Simulation summary

At the harmonic transition-state theory on r2SCAN+rVV10//rev-vdW-DF2 level, TiI4* -> TiI3* + I* on γ-TiAl(110) with Al termination (remark: the same calculation in rev-vdW-DF2 missed its lab check on barriers; the energy of spin polarization is rev-vdW-DF2's; DFT didn't follow the whole path; the slab's lower magnetic state isn't used) shows a log10 of the reverse reaction rate per site in s⁻¹ at unit coverages and 300 °C of -2.9 and a log10 of the reaction probability per incident gas molecule at 300 °C of 0.0.

At the harmonic transition-state theory on r2SCAN+rVV10//rev-vdW-DF2 level, the reaction CuI* → Cu* + I* on Al-terminated θ-CuAl2(001) (remark: the same calculation in rev-vdW-DF2 missed its lab check on barriers; the surface itself rearranges; the saddle has no imaginary mode on a rigid slab) shows a log10 of the reverse reaction rate per site in s⁻¹ at unit coverages and 300 °C of 11.3.

At the harmonic transition-state theory on r2SCAN+rVV10//rev-vdW-DF2 level, the Mo(110) surface reaction step MoF6(s) + AlH2(s) → MoF5(s) + AlH2F(s), with (s) denoting an adsorbed surface species (remark: the same calculation in rev-vdW-DF2 missed its lab check on barriers; a lower path, on which other bonds change too, may exist; only an estimate, as no saddle converged) shows a log10 of the reverse reaction rate per site in s⁻¹ at unit coverages and 300 °C of -11.7.

At the harmonic transition-state theory on rev-vdW-DF2 level, the reaction MoO2Cl2* + SiCl3* → MoO2Cl* + SiCl4* on Si-terminated tetragonal MoSi2(112) (remark: this method missed its lab check on barriers; the surface itself rearranges; further bonds break past the saddle) shows a log10 of the reverse reaction rate per site in s⁻¹ at unit coverages and 300 °C of 1.5.

According to harmonic transition-state theory on RPBE//rev-vdW-DF2, the dissociation of CH2CC* into CH2C* and C* on Mo/N-terminated β-Mo2N(001) has a log10 of the reverse reaction rate per site in s⁻¹ at unit coverages and 300 °C of -5.1.

According to harmonic transition-state theory on RPBE//rev-vdW-DF2, the surface step NbI5* + SiI3* → NbI4* + SiI4* on the silicon-terminated (10-12) face of NbSi2 (remark: the surface itself rearranges; close to its periodic image, so may depend on the cell's size; further bonds break past the saddle) has a log10 of the reverse reaction rate per site in s⁻¹ at unit coverages and 300 °C of 6.2.

At the harmonic transition-state theory on rev-vdW-DF2 level, the reaction CHC* → CH* + C* on Co/Si-terminated CoSi(100) precovered with 12.8 Si per nm² (1.17 nm² cell) (remark: this method missed its lab check on clean surfaces' barriers; the surface itself rearranges; the barrier may be too high, as the path starts above the reactants' lowest state; the products may have a lower form, or attract) shows a log10 of the reverse reaction rate per site in s⁻¹ at unit coverages and 300 °C of 6.2.

According to harmonic transition-state theory on rev-vdW-DF2, the reaction H2* → 2 H* on Ru(10-15) precovered with 2.4 (EtCp) per nm² (1.69 nm² cell) (remark: this method missed its lab check on clean surfaces' barriers) has a log10 of the reverse reaction rate per site in s⁻¹ at unit coverages and 300 °C of 6.7 and a log10 of the reactive sticking coefficient at 300 °C, neglecting site blocking by the layer of -0.1.

According to harmonic transition-state theory on RPBE//rev-vdW-DF2, the reaction Ti(CH3)2Cp2* → Ti(CH2)(CH3)Cp2* + H* on Si-terminated C54-TiSi2(111) has a log10 of the reverse reaction rate per site in s⁻¹ at unit coverages and 300 °C of 4.6 and a log10 of the reaction probability per incident gas molecule at 300 °C of -15.3.

According to harmonic transition-state theory on r2SCAN+rVV10//rev-vdW-DF2, SiI3OC(CH3)(CHC(CH3)(O))(ads) → acac(ads) + SiI3(ads) on NiSi(111) (Ni/Si-terminated) (acac: acetylacetonate) (remark: the same calculation in rev-vdW-DF2 missed its lab check on barriers; only an estimate, as no saddle converged) has a log10 of the reverse reaction rate per site in s⁻¹ at unit coverages and 300 °C of -4.4 and a log10 of the reaction probability per incident gas molecule at 300 °C of 0.0.

According to harmonic transition-state theory on rev-vdW-DF2, *N(CH3)2 → *CH3NCH2 + *H on t-WSi2(112) (tetragonal phase, Si-terminated) (remark: this method missed its lab check on barriers; the surface itself rearranges) has a log10 of the reverse reaction rate per site in s⁻¹ at unit coverages and 300 °C of 5.7.

At the harmonic transition-state theory on RPBE//rev-vdW-DF2 level, the formation of adsorbed carbon and boron atoms from adsorbed BC on aluminum-terminated Al3Ti(110) (remark: the surface itself rearranges; the saddle has no imaginary mode on a rigid slab) shows a log10 of the reverse reaction rate per site in s⁻¹ at unit coverages and 300 °C of 9.7.

At the harmonic transition-state theory on rev-vdW-DF2 level, the conversion of WO((CH3)3CN) adsorbed on W(110) into surface-bound W((CH3)3CN) and one oxygen adatom (remark: this method missed its lab check on barriers; a bond is so stretched that an adsorbate may be little more than its pieces; a ligand is bound by another atom than usual; the saddle has no imaginary mode on a rigid slab; the barrier may be too low, as DFT didn't follow the whole path) shows a log10 of the reverse reaction rate per site in s⁻¹ at unit coverages and 300 °C of 0.9.

According to harmonic transition-state theory on RPBE//rev-vdW-DF2, the dissociation of SiIN(C(CH3)(NCH3))(CH3)* into Me-amd* and SiI* on the Ni-terminated δ-Ni2Si(100) surface (axes b < a < c) (Me-amd: N,N'-dimethylacetamidinate) (remark: a bond is so stretched that an adsorbate may be little more than its pieces) has a log10 of the reverse reaction rate per site in s⁻¹ at unit coverages and 300 °C of 8.7.

At the harmonic transition-state theory on RPBE//rev-vdW-DF2 level, the reaction Co(iPr-dad)* → Co* + iPr-dad* on Al/Co-terminated CoAl(110) (iPr-dad: 1,4-diisopropyl-1,4-diazabutadiene) (remark: may include the slab's own magnetism; the program warned about an electronic state; DFT didn't follow the whole path) shows a log10 of the reverse reaction rate per site in s⁻¹ at unit coverages and 300 °C of 0.6.

At the harmonic transition-state theory on rev-vdW-DF2 level, the reaction Al(N(CH3)2)2* + TaCl5* → Al(N(CH3)2)2Cl* + TaCl4* on Al-terminated Al3Ta(110) (remark: this method missed its lab check on barriers; the program warned about an electronic state) shows a log10 of the reverse reaction rate per site in s⁻¹ at unit coverages and 300 °C of -1.2.

At the harmonic transition-state theory on rev-vdW-DF2 level, N(CH3)3 transfer from adsorbed AlH2(N(CH3)3) to the Rh(111) surface (leaving adsorbed AlH2) (remark: this method missed its lab check on barriers; a bond is so stretched that an adsorbate may be little more than its pieces) shows a log10 of the reverse reaction rate per site in s⁻¹ at unit coverages and 300 °C of 6.6.

According to harmonic transition-state theory on rev-vdW-DF2, the reaction H2O* → OH* + H* on Al-terminated RuAl(100) precovered with 20.5 O per nm² (1.07 nm² cell) (remark: this method missed its lab check on clean surfaces' barriers; the surface itself rearranges; an adsorbed state may be short-lived; the layer rearranges into a higher form than its reference, and a lower one may exist; the layer has a lower arrangement that the search missed; the barrier may be too high, as the path starts above the reactants' lowest state; may include a further rebuilding of the surface) has a log10 of the reverse reaction rate per site in s⁻¹ at unit coverages and 300 °C of -22.1.

According to harmonic transition-state theory on RPBE//rev-vdW-DF2, loss of one H atom from adsorbed CH3C(C)CH3 to the surface, forming CH3C(C)CH2* and H*, on Si-terminated TaSi2(10-12) (remark: the surface itself rearranges) has a log10 of the reverse reaction rate per site in s⁻¹ at unit coverages and 300 °C of 7.0.

At the harmonic transition-state theory on RPBE//rev-vdW-DF2 level, CH2OH* → CH2* + OH* on the Sc/Si-terminated ScSi(010) surface (lattice parameters c < a < b) (remark: the program warned about an electronic state) shows a log10 of the reverse reaction rate per site in s⁻¹ at unit coverages and 300 °C of -2.1.